r²SCAN+rVV10 gives the reaction Ga(PMe3)* + 3 F* → Ga vacancy + GaF3(PMe3)(g) at a top Ga atom (originally bonded to 5 F) on amorphous GaF3 (1.39 nm² cell) (remark: not checked against measurements; a state may be metastable; one site of one small amorphous model) an etch product desorption energy of 3.18 eV.
rev-vdW-DF2//r²SCAN+rVV10 predicts that the reaction Ni(NMe2)* + F* → Ni vacancy + NiF(NMe2)(g) at a top Ni atom (originally bonded to 5 F) on (110)-oriented NiF2 surface (1.20 nm² slab cell) (remark: not checked against measurements) has an etch product desorption energy of 3.19 eV.
ωB97M-V//r²SCAN+rVV10 gives the reaction Al(en)* + 3 F* → AlF3(en)(g) (en = ethylenediamine) at the added Al atom (originally bonded to 5 F) on α-AlF3(01-12) with one added AlF3 unit (1.92 nm² cell) (remark: not checked against measurements) an etch product desorption energy of 4.18 eV.
HSE06-D3(BJ)//r²SCAN+rVV10 predicts that the reaction Zr(CO)2* + 4 F* → ZrF4(CO)2(g) at the added Zr atom (originally bonded to 6 F) on β-ZrF4(100) with one additional formula unit of ZrF4 (1.54 nm² slab cell) (remark: not checked against measurements) has an etch product desorption energy of 1.89 eV.